First-principles data

cubic ScCo2Al (Fm-3m) by r²SCAN (remark: With all its spins parallel, the crystal lies 1.2 meV per spin above this order in r2SCAN, which is far less than in the model. So its spins don't follow the model, and none of these values can be relied on) → mean spins within spheres (Co) 0.67 μB
orthorhombic Mn3NiRh4 (Pmmm) by r²SCAN → wavelength (dip in reflectance) 690 nm, reflectance (dip in reflectance) 60 %
rhombohedral Rh4Ir2Pd (R-3m) by r²SCAN → elastic constant (C11) 538 GPa, elastic constant (C12) 189 GPa, elastic constant (C13) 156 GPa, elastic constant (C33) 530 GPa, elastic constant (C44) 125 GPa, elastic constant (C14) 32.5 GPa
triclinic Sr2FeSbO6 (P-1) by r2SCAN+U → field gradient Vzz (Sb) 0.56 ×10²¹ V/m², field gradient's asymmetry (Sb) 0.37, quadrupole coupling size (Sb) 7.32 MHz, highest NQR line (Sb) 2.14 MHz
orthorhombic Ti4NiC2 (Cmcm) by r²SCAN → elastic constant (C44) 105 GPa, elastic constant (C55) 112 GPa, elastic constant (C66) 140 GPa
tetragonal Ba2S3 (I41md) by r2SCAN+rVV10 → electron density of states mass 4.3 m_e, effective density of conduction states at 300 K 2.2e+20 per cm³, distance to the next conduction band 0.00 eV, hole mass 1.3 m_e, hole density of states mass 4.3 m_e, effective density of valence states at 300 K 2.3e+20 per cm³
tetragonal LaGdIr2P2O2 (P4mm) by HSE → calculated band gap 0.00 eV
monoclinic Tm3U2O10 (C2/m) by r2SCAN+U → electron mass (normal to the ab plane) 1.4 m_e, electron mass (along b) 2.4 m_e
trigonal NaSrYBr6 (P-31c) by r2SCAN+rVV10 → electrons per atom (filled shells, Y 4d) 1.7, electrons per atom (filled shells, Br 4p) 5.6, band centre from the valence band top (filled shells, Br 4p) -1.28 eV
double perovskite Sr2TmSbO6 by r²SCAN → quadrupole coupling size (Sb) 9.38 MHz, highest NQR line (Sb) 2.57 MHz
rhombohedral K4Pu3HfTe8 (R-3m) by r2SCAN+rVV10 → volume 35.4 Å³/atom
Li3Cd2PtO6 (C2/m) by r²SCAN → energy of formation -1.38 eV/atom